Computed values

compound  space group  system  theory  remark  result
non-crystalline InGaZnO4 formed by cooling at 3 kelvin per picosecond  -  O atom (bonded to 3 In and 1 Ga at 1.98 to 2.34 Å), quenched, defect-free, sample ID 5  DFT (r2SCAN)  such values missed their lab check; a learned potential made the glass  ¹⁷O quadrupolar coupling constant C_Q -2.76 MHz; EFG asymmetry parameter η 0.57
P63mc 4H-SiC with 1.56% substitution of C by P (7.6×10²⁰ cm⁻³)  -  charge-neutral periodic doping, hexagonal site bonded to 4 silicon atoms, cell fixed to the undoped r2SCAN lattice, dopant site symmetry 3m, no spin-orbit interaction  HSE06 on r2SCAN geometries  this method missed its lab check; another form is close in energy, and other methods may prefer it  calculated doping-induced band gap change between the host-like band edges -0.097 eV
gaseous BCl(NMe3)  -  name: chloro(trimethylamine)boron  ωB97X-D3(BJ)  -  energy of zero-point vibrations 3.461 eV
wurtzite CoO(0001) with 5.7 bridging OH per nm² (a model of cobalt's native oxide)  -  reaction O-H* + Ru(EtCp)2 → O-Ru(EtCp)* + EtCpH (Ru(EtCp)2 = bis(ethylcyclopentadienyl)ruthenium) at a full inhibitor layer of acetylacetone (enol) (bound by Hacac + OH* → C5H7O2* + H2O; 2.8 per nm²), less one molecule per cell,, 1.40 nm² cell  rev-vdW-DF2//r2SCAN+rVV10  not checked against measurements; an unconfirmed saddle; other bonds change too; this method nearly closes the oxide's gap  E_TS relative to the separated reactants 2.09 eV; ΔE‡ (from the adsorbed state) 2.79 eV; ΔE_TS = E_TS(with inhibitor) − E_TS(without inhibitor), best site on each surface 1.05 eV
bare Rh(111)  -  Hf atom (bonded to 3 N and 5 C) of intact adsorbed HfCp(NMe2)3, coverage 1.01 per nm²  r2SCAN ΔSCF on r2SCAN+rVV10 geometries  not checked against measurements; less sure for a transition metal in a compound  core-level Hf 4f7/2 binding-energy shift (relative to Hf bonded to 3 N and 5 C in gaseous HfCp(NMe2)3, after adding the adsorbate-free surface's work function) 0.62 eV; initial-state part of the Hf 4f7/2 shift (relative to Hf bonded to 3 N and 5 C in gaseous HfCp(NMe2)3, after adding the adsorbate-free surface's work function) 2.89 eV; final-state (screening) part of the Hf 4f7/2 shift (relative to Hf bonded to 3 N and 5 C in gaseous HfCp(NMe2)3, after adding the adsorbate-free surface's work function) -2.27 eV
non-crystalline In-Zn oxide of metal composition In:Zn = 1:1  -  O atom (bonded to 4 In; 3.85 Å from the defect) at interstitial H (charge -1; as H on metal; nearest metals In at 1.7 Å, In at 1.9 Å, In at 2.7 Å, In at 2.8 Å and In at 3.4 Å)  HSE06 on r2SCAN geometries  such values missed their lab check; a learned potential made the glass; usually not the lowest form at this charge  ¹⁷O quadrupolar coupling constant C_Q -1.62 MHz
OSG (SiCOH) with two methyl groups per three Si atoms (modeled as Si27C18O45H54)  -  reaction Si-CH3 + H2S → Si-SH + CH4 of one molecule with one Si-CH3 bond, lowest-lying among such bonds considered  r2SCAN on r2SCAN+rVV10 geometries  the same calculation in r2SCAN+rVV10 missed its lab check on reaction energies; the glass is a bond-switching model  energy of reaction (referenced to the free gas and pristine glass, with the byproduct desorbed to the gas phase, negative when favorable) -0.69 eV
C interstitial at the coincidence-site-lattice interface between tetragonal WSi2(110) and N-terminated TiN(111)  -  solute coverage 1 atom per 0.71 nm², 4:9 coincidence cell, 0.2° rotation, TiN strained 1.2% and 0.4%  DFT-PBEsol  not checked against measurements; an idealized interface, with no sites tried inside the TiN  most negative segregation energy from an interstitial site in bulk WSi2 (negative if segregation is favoured) -3.68 eV
rock-salt ZrN  Fm-3m  vacancy of Zr  RPBE  not checked against measurements  triply degenerate eigenvalue of the elastic dipole tensor (> 0 for dilatation of the crystal) -4.8 eV
gas-phase dissociation GeCl3(NHtBu)⁺ → GeCl2(NHtBu) + Cl⁺  -  -  ωB97M-V//ωB97X-D3(BJ)  not checked against measurements; the ion is at best metastable  dissociation energy at 0 K 8.06 eV
gaseous Ga(allyl)2⁻  -  anion of: bis(allyl)gallium  ωB97M-V//ωB97X-D3(BJ)  -  spin multiplicity of the ground state 1
interstitial Cl in amorphous In-Ga-Zn oxide (In:Ga:Zn = 1:1:2)  -  mean over sites, Fermi level at the conduction band minimum, against ½Cl2  DFT (r2SCAN)  a learned potential made the glass; not checked against measurements  defect formation energy, q = -1 -1.10 eV
bcc tungsten  -  Nb at a substitutional site  DFT-PBEsol  this method missed its lab check  trace of the relaxation volume tensor 1.5 Å^3; biaxial strain coefficient of the formation energy, (110) plane, tensile strain positive -35 meV/%; dE_f/dε (uniaxial stress ∥ [100], tensile ε > 0) -13 meV/%
bare W(110) surface relative to amorphous SiO2 with 4.1 OH nm⁻²  -  initial uptake of tetrakis(dimethylamido)zirconium after the inhibitor aniline (100 Pa; a layer with a one-molecule gap in each cell wherever it stays), at 10 Pa precursor  transition-state theory on r2SCAN+rVV10 (no better than guessing on published processes)  this method missed its lab check on sticking probabilities; first steps on ideal surfaces, not a film's selectivity; one patch of a glass that a learned potential made; the slab has a lower form; this approach missed its lab check on selectivity; uptake on SiO2 may be too high; uptake on W(110) may be too high  log10 of the uptake rate ratio of W(110) to SiO2 at 150 °C 0.0; log10 of the uptake rate ratio of W(110) to SiO2 at 250 °C 0.0; log10 of the uptake rate ratio of W(110) to SiO2 at 350 °C 0.0
gas-phase reaction Ni(dmamp)2 + NH3 → Ni(NH2)(dmamp) + Hdmamp  -  dmamp: 1-dimethylamino-2-methyl-2-propoxo  transition-state theory on ωB97M(2)//PBE0-D3(BJ)  not checked against measurements; the saddle lies below the separated products; far from the other functionals; a ground state's spin is unsure; the products need a change of spin; the barrier from the reactants' complex may be much higher  log10 of the pseudo-first-order rate constant in s⁻¹ at 100 Pa of co-reactant and 200 °C -10.9; log10 of the pseudo-first-order rate constant in s⁻¹ at 100 Pa of co-reactant and 300 °C -8.6; log10 of the pseudo-first-order rate constant in s⁻¹ at 100 Pa of co-reactant and 400 °C -6.9
α-alumina  -  complex formed by a H interstitial and Mg replacing Al, charge +2, C1 symmetry, local vibrational mode: the 2nd highest of 3, a bend or wag of H across its bond to O  DFT (r2SCAN)  -  wave number within the harmonic approximation 1263 cm-1; harmonic LVM frequency ω after D-for-H substitution at the defect 926 cm-1; harmonic wavenumber after ¹⁶O → ¹⁸O isotopic substitution of one oxygen atom 1.00 Å from the defect's hydrogen 1260 cm-1
nitrogen as an impurity at the asymmetrical 52.2° (3 -4 0)//(2 -11 10) boundary (Σ = 75) in b.c.c. molybdenum  -  lowest-energy configuration from the search, coverage 5.37 nm⁻²  DFT (r2SCAN)  not checked against measurements  segregation energy from its most stable site in bulk Mo, mean per solute atom (negative if bound) -1.91 eV
a 2-atom Rh cluster on Si0.5Ge0.5(100)-(2×1), with one H on each dimer atom  -  lowest form found, including any reaction with the surface  r2SCAN+rVV10  this method missed its lab check; an atom lies within the surface; it reacts with the surface, and a lower structure may well be missing  E_b/n relative to isolated adatoms (positive = attractive) 0.07 eV; energy per atom above the bulk-metal reference 1.02 eV; average binding energy per atom of the supported cluster, free-atom reference (positive = bound) 4.77 eV
gas-phase reaction Sn(acnac)2 → Sn(acnac) + acnac  -  acnac: 4-methylamino-3-penten-2-onato  a collision-limit estimate on CCSD(T)//PBE0-D3(BJ)  not checked against measurements  upper-bound log10 k(p→∞) at 200 °C, with k in s⁻¹ -14.2; upper-bound log10 k(p→∞) at 300 °C, with k in s⁻¹ -7.9; upper-bound log10 k(p→∞) at 400 °C, with k in s⁻¹ -3.6
methylated amorphous SiO2 (a model of SiOCH), with 2.8 Si-CH3 and 1.4 OH per nm²  -  bis(ethylcyclopentadienyl)ruthenium adsorbed on a full inhibitor layer of 1,3-diisopropylimidazol-2-ylidene (bound by IiPr + H* → C9H17N2*; 0.7 per nm²), 1.45 nm² cell  r2SCAN+rVV10  one patch of a glass that a learned potential made; the slab may have a lower form  shortest H–O distance between the molecule and the surface (H in the molecule, O in the surface) 2.28 Å; z(Ru, precursor) − z(top heavy atom, undisturbed layer) 0.3 Å; adsorbate net charge from Bader analysis 0.01 e
monoclinic hafnium oxide  P2_1/c  complex formed by a H interstitial and F replacing O, charge -2, at a 4-fold site of O, C1 symmetry, local vibrational mode: the 2nd highest of 3  RPBE at r2SCAN's lattice  -  wave number within the harmonic approximation 1401 cm-1
a-In–Ga–Zn–O with cation ratio In:Ga:Zn = 3:1:1  -  In atom (neighbours O at 2.02, 2.11, 2.19 and 2.19 Å; H at 1.91 Å; nearest metal In at 3.04 Å; 1.91 Å from the defect) at interstitial H (charge -1; as H on metal; nearest metals In at 1.9 Å, In at 1.9 Å, Ga at 2.7 Å, Zn at 3.0 Å and Zn at 3.0 Å)  DFT (r2SCAN)  not checked against measurements; a learned potential made the glass; usually not the lowest form at this charge; includes a lasting rearrangement of the glass; without the cell's charged background, about 0.2 eV higher per unit of positive charge; with the core hole its sign may differ  initial-state contribution to the In 1s binding energy shift from the average over In atoms in the defect-free film 0.24 eV; In 1s BE shift (initial state only, same atom, defective minus pristine) -0.22 eV
bixbyite indium oxide  Ia-3  S replacing O, neutral charge state  hybrid DFT (HSE06)  -  S self-force constant along the softest principal axis 9.2 eV/Å²; middle eigenvalue of the on-site force-constant matrix of S 11.4 eV/Å²; S self-force constant along the stiffest principal axis 23.4 eV/Å²
clean Ru(0001)  -  reaction [C5H7O2]* + MoCl5 → Cl* + [C5H7O2]MoCl4* at a full inhibitor layer of acetylacetone (enol) (bound by Hacac → C5H7O2* + ½ H2; 2.5 per nm²), supercell area 1.57 nm², p_gas = 10 Pa  transition-state theory on optB88-vdW//r2SCAN+rVV10  not checked against measurements; from a constrained structure, not a true saddle; the adsorbed precursor is ionized, so this holds only at about one per cell; the top may be a constrained point on the way into the layer; with estimated vibrations  activation energy of the reaction from the adsorbed state, from the local Arrhenius slope at 400 °C 0.60 eV; log10 of the surface reaction rate constant relative to the adsorbed state, k in s⁻¹, T = 400 °C 7.7; log10(forward TOF / s⁻¹) at 400 °C, without the back reaction 4.1